Computed values

TaRe3 (space group P2/m)
functional: r²SCAN
average Re-site bond length (8 nearest neighbors): 2.720 angstrom